| Compound | Symmetry | Method | Calculated minimum vertical band gap [eV] |
|---|---|---|---|
| Ca3SnSe4 | P4/mmm, No. 123 | HISS | 0.792 |